First-principles data

Ta2Mn3Si (space group R-3m)
functional: PBEsol+SOC
net moment: 0.49 μB per atom